First-principles data

| compound | space group | case | experiment | functional | remark | result |
|---|---|---|---|---|---|---|
| rock-salt zirconium mononitride | - | no spin | ZrN (cubic, Fm-3m): formation enthalpy -368.2 kJ/mol, or -1.908 eV/atom (298 K) | r2SCAN+rVV10 | - | formation energy per atom -2.02 eV/atom |
| Mg2SnGeP4 | I-4 | (100) surface | - | DFT-r2SCAN | - | surface energy per unit area 0.95 J m⁻² |
| Ti6N5 | C2/m | - | - | r2SCAN+rVV10 | - | bulk modulus K 253 GPa |
| Mn2NbS6 | P-31m | - | - | DFT-HSE06 | - | calculated band gap 0.00 eV |
| Sn2CoLa6 | Fm-3m | - | - | DFT-r2SCAN | - | average energy of a set of vacancies 1.23 eV |
| spinel magnesium ferrite | - | (210) surface | - | DFT-r2SCAN | - | surface energy per unit area 1.39 J m⁻² |
| Ga4Mn3 | C2/m | - | - | DFT-r2SCAN | - | formation energy per atom -0.15 eV/atom |
| Pd4GeSi | Pnma | - | - | DFT-r2SCAN | - | shear modulus μ 50 GPa; modulus of elasticity 136 GPa |
| PdRuNb6 | Pm-3 | (210) surface | - | DFT-r2SCAN | - | surface energy per unit area 2.60 J m⁻² |
| fcc neodymium | - | (110) surface | Nd (approximately A3 (hexagonal), P63/mmc): work function 3.3 eV (thermionic emission) | DFT-r2SCAN | - | work function 3.08 eV |
| Ti4LiN5 | I4/m | - | - | DFT-r2SCAN | - | bulk modulus K 262 GPa |
| Hf8C2O | C2/m | interstitial H | - | DFT-r2SCAN | - | single-atom hydrogen binding energy in the host 0.81 eV; lattice volume expansion due to a single hydrogen interstitial 2.2 Å3; change in total cell magnetisation on addition of one hydrogen atom 0.00 μ_B |
| Cu12Ga3Ge | Pmm2 | - | - | DFT-r2SCAN | - | calculated band gap 0.00 eV |
| GaTi8N4 | I4/m | (310) surface | - | DFT-r2SCAN | on (310), with the saddle 0.54 eV below the gas | energy barrier for dissociating gaseous H2 on the surface (r²SCAN) 0 eV |
| Nb8Ta | I4/mmm | - | - | DFT-r2SCAN | - | shear modulus μ 31 GPa; modulus of elasticity 87 GPa |
| zircon-type scandium vanadate | - | - | - | r2SCAN, of the electrons alone, at long wavelengths | - | birefringence Δn 0.188; refractive index 2.160 |